First-principles data

| crystal | case | theory | remark | thermodynamic charge transition level ε(0/-1) relative to the valence band maximum of monolayer MoS₂ [eV] |
|---|---|---|---|---|
| interstitial hydrogen close to the interface of a-HfO₂ on 1L MoS₂ | z = 4.3 Å into a-HfO₂ (z = 0 at interface 1), bonding neighbors: q = +1, 1 Hf + 1 O, and q = -1, 2 Hf | HISS | one site in one model; a metastable level in HSE06; its depth differs with its charge; the same calculation in HSE06 missed its lab check | 0.84 |